Calculated properties

At the hybrid DFT (HSE06) level, interstitial Mo in Al$_{7}$BN$_{8}$ (space group Cm) (chemically ordered alloy) (remark: a lower state may be missing; this method missed its lab check on levels) shows a 300 K emission peak width (FWHM) for capture of a CBM electron by the +1 charge state of 0.69 eV. According to DD-RSH-CAM, vanadium (V, which isn't a vacancy) on In's site in InAl7N8 (space group Cm) (an ordered alloy) (remark: this method missed its lab check on levels) has a 300 K emission peak width (FWHM) for capture of a CBM electron by the +1 charge state of 0.71 eV. At the DD-RSH-CAM level, a Pt-on-Al substitution in luzonite Ga$_{0.75}$Al$_{0.25}$As (chemically ordered alloy) (remark: a lower state may be missing) shows a 300 K emission peak width (FWHM) for capture of a CBM electron by the 0 charge state of 0.23 eV. At the DD-RSH-CAM level, interstitial Co in tetragonal germanium dioxide (remark: a lower state may be missing; this method missed its lab check on levels) shows a free-to-bound emission linewidth at room temperature (hole capture in charge state +1) of 0.91 eV. At the DD-RSH-CAM level, a Bi-on-Se substitution in GeAsSe (space group Pnna) (remark: this method missed its lab check on levels) shows a free-to-bound emission linewidth at room temperature (hole capture in charge state -1) of 0.21 eV. At the DD-RSH-CAM level, an Au-on-Al substitution in ordered Ga$_{0.125}$Al$_{0.875}$N (space group Cm) (atomically ordered alloy, substitution at the 2a Wyckoff site, 4 neighbouring N atoms, average site–N distance 1.90 Å) shows a free-to-bound emission linewidth at room temperature (hole capture in charge state -2) of 0.52 eV. According to DD-RSH-CAM, Cr on Zn's site in MgZn3Se4 (space group P-43m) (an ordered alloy) (remark: this method missed its lab check on levels) has a 300 K emission peak width (FWHM) for capture of a CBM electron by the +1 charge state of 0.39 eV. At the DD-RSH-CAM level, Ir on Zn's site in MgZn7Se8 (space group F-43m) (an ordered alloy, on the 4b site with 4 Se neighbours at a mean 2.47 Å) shows a 300 K emission peak width (FWHM) for capture of a CBM electron by the +1 charge state of 0.33 eV. At the DD-RSH-CAM level, a Nb-on-In substitution in ordered In$_{0.5}$Al$_{0.5}$P (space group P$\bar{4}$m2) shows a 300 K emission peak width (FWHM) for capture of a CBM electron by the +1 charge state of 0.23 eV. According to DD-RSH-CAM, a Rh-on-Cd substitution in cubic cadmium sulfide (space group F$\bar{4}$3m) has a 300 K emission peak width (FWHM) for capture of a CBM electron by the +1 charge state of 0.41 eV. At the DD-RSH-CAM level, an As-on-Cd substitution in ordered Mg$_{0.75}$Cd$_{0.25}$Te (space group P$\bar{4}$3m) (chemically ordered alloy) shows a free-to-bound emission linewidth at room temperature (hole capture in charge state 0) of 0.53 eV. According to hybrid DFT (HSE06), interstitial Fe in ordered InAs$_{0.25}$P$_{0.75}$ (space group P$\bar{4}$3m) (chemically ordered alloy) (remark: a lower state may be missing; this method missed its lab check on levels) has a free-to-bound emission linewidth at room temperature (hole capture in charge state +1) of 0.25 eV.